[r2SCAN+rVV10] bare (100) facet of MgO, ligand transfer O* + SiF4 → O-SiF3* + F*, which hands F to a top Mg atom (originally bonded to 5 O), 1.41 nm² cell (remark: the saddle covers only a later part of the step; the saddle may be that of another motion): qTS(Mg) of the reacting atom (Bader) = 1.76 e, qTS(O) of the reacting atom (Bader) = -1.73 e, qTS(Si) of the reacting atom (Bader) = 3.36 e, qTS(F) of the reacting atom (Bader) = -0.91 e